Calculated properties

compound	case	method	remark	adsorption energy, negative when adsorption is favourable [eV]
B(OMe)3 adsorbed on α-cristobalite SiO2(101) with 4.9 single silanols per nm²	molecular adsorption, coverage 0.61 nm⁻²	ωB97M-V//r²SCAN+rVV10	the same calculation in r2SCAN+rVV10 missed its lab check	-0.95